titanium dioxide (C2/m) / HSE06 hybrid DFT / theoretical band gap Eg 3.42 eV; vs lab value: TiO2 (phase not stated): band gap = 3.2 eV (pure)
MgB2C2 (P222_1) / GGA-PBEsol / theoretical band gap Eg 0.60 eV
double perovskite Ca2GaNbO6 / r2SCAN meta-GGA / theoretical band gap Eg 4.26 eV
KGaH3 (P2_1/c) / HSE06 hybrid DFT / theoretical band gap Eg 4.38 eV
Lu2BiO3Cl3 (P21/m) / DD-RSH-CAM with spin-orbit coupling / theoretical band gap Eg 6.14 eV
Cd2GeS4 (I-42m) / HSE06+D3 / theoretical band gap Eg 3.21 eV
MgZn2TeSe2 (I-4m2) / HSE06 hybrid DFT / theoretical band gap Eg 2.31 eV
SrPt3O6 (Immm) / r2SCAN meta-GGA / theoretical band gap Eg 0.00 eV
Cd2I3 (P-3m1) / HSE06 hybrid DFT / theoretical band gap Eg 2.54 eV
LiRhZn2 (Fm-3m) / r2SCAN meta-GGA / theoretical band gap Eg 0.00 eV
Na2WO4 (Fd-3m) / G0W0 with spin-orbit coupling / theoretical band gap Eg 7.85 eV
PbZn6Ga8Se20 (I-4) / HSE06 hybrid DFT / theoretical band gap Eg 1.29 eV
La3Sb5O12 (I-43m) / HSE06 hybrid DFT / theoretical band gap Eg 4.35 eV
AlGeSe (R-3m) / HSE06 hybrid DFT / theoretical band gap Eg 0.74 eV
chromium arsenate (Imma) / HSE06 hybrid DFT / theoretical band gap Eg 4.49 eV
Be24C9N4 (P-3m1) / HSE06 hybrid DFT / theoretical band gap Eg 0.00 eV